{"formula": "lithium thioantimonate (Li3SbS4)", "sg": "I-42m", "xc": "r²SCAN", "formation energy from the elements [eV/atom]": -0.99}
{"formula": "Co2NiRh", "sg": "I-4", "xc": "r²SCAN", "formation energy from the elements [eV/atom]": 0.02}
{"formula": "barium vanadium sulfide (BaVS3)", "sg": "C2/c", "xc": "r²SCAN", "formation energy from the elements [eV/atom]": -1.54}
{"formula": "Ba3O12Os2Tc2", "sg": "R-3m", "xc": "r²SCAN", "formation energy from the elements [eV/atom]": -2.01}
{"formula": "Ca2CdS3", "sg": "Immm", "xc": "r²SCAN+rVV10", "formation energy from the elements [eV/atom]": -1.89}
{"formula": "N6Ta3Ti2", "sg": "C2/m", "xc": "r²SCAN", "formation energy from the elements [eV/atom]": -1.47}
{"formula": "F6InNb", "sg": "R-3", "xc": "r²SCAN", "formation energy from the elements [eV/atom]": -3.02}
{"formula": "Al2IrZn", "sg": "P42/mnm", "xc": "r²SCAN", "formation energy from the elements [eV/atom]": -0.61}